* NaTlSr2I6 (R3): r2SCAN+rVV10 energy above the ground-state hull 48 meV/atom, cohesive energy Ec 3.18 eV atom⁻¹, mass per unit volume 4.39 g/cm³, energy of formation including the spin-orbit interaction -1.536 eV atom⁻¹
* CrZr6I12 (R-3, #148): r2SCAN+rVV10 mean Cr Bader volume 21.5 Å^3, mean Zr Bader volume 16.4 Å^3, mean I Bader volume 43.8 Å^3
* beta-protactinium trihydride: r²SCAN wavelength of the dip in R(λ) 440 nm, reflectance at the dip 26 %
* RhZnIn (Cmcm, #63): r²SCAN (ρλ)_max (worst transport axis) 23.1 ×10⁻¹⁶ Ω m²
* C10H14CuO4 (P21/c): r2SCAN+rVV10 dNN(H–C) 1.08 angstrom, dNN(C–O) 1.27 angstrom, dNN(Cu–O) 1.92 angstrom
* Pd3Ga7 (Im-3m): r²SCAN palladium 4d occupation number per atom 9.2, barycentre of the filled part of the Pd 4d band referenced to the Fermi energy -4.00 eV, gallium 4s occupation number per atom 1.2, barycentre of the filled part of the Ga 4s band referenced to the Fermi energy -5.96 eV, gallium 4p occupation number per atom 1.9, barycentre of the filled part of the Ga 4p band referenced to the Fermi energy -3.64 eV
* η-Nb3Fe3N: r2SCAN + spin-orbit coupling spin magnetization μ₀M 0.87 T
* tungsten difluoride dioxide (Cmcm, #63): r2SCAN+rVV10 bulk modulus divided by modulus of rigidity 1.34, longitudinal elastic wave velocity (vl) 4.02 km s⁻¹, shear-wave speed cs 2.46 km s⁻¹, average sound velocity 2.71 km s⁻¹, θ_Debye 349 K, amorphous limit of the lattice thermal conductivity 0.93 W/mK
* BaNiC2 (Amm2, #38): r²SCAN elastic stiffness C11 157 GPa, elastic stiffness C12 44.8 GPa, elastic stiffness C13 53.5 GPa, elastic stiffness C22 214 GPa, elastic stiffness C23 60.9 GPa, elastic stiffness C33 174 GPa
* Sc2MnGa5 (I4/mmm, #139): r²SCAN elastic stiffness C11 163 GPa, elastic stiffness C12 39.8 GPa, elastic stiffness C13 49.5 GPa, elastic stiffness C33 173 GPa, elastic stiffness C44 63.2 GPa, elastic stiffness C66 61.2 GPa
* Pt2NiAl (P4/mmm): r²SCAN volume per atom 13.5 Å3/atom
* Na2CeCo3F12 (R-3m, #166): r2SCAN+U shifted to the HSE06 gap refractive index for 589 nm light polarised normal to the c axis 1.48, refractive index nc at 589 nm 1.50
* Ti3Pt2Zn2 (Cmmm): r²SCAN ⟨q_Bader⟩(Ti) 1.31 e, ⟨q_Bader⟩(Pt) -1.54 e, ⟨q_Bader⟩(Zn) -0.43 e
* FrVMo2O8 (P-3m1, #164): r2SCAN+U total magnetic moment per atom 0.00 μB/atom
* rhombohedral K2Sn2O3 (R-3m): r²SCAN formation energy per atom -1.58 eV atom⁻¹
* VCrB3 (Cmcm, #63): r²SCAN D(EF) 0.32 per eV per atom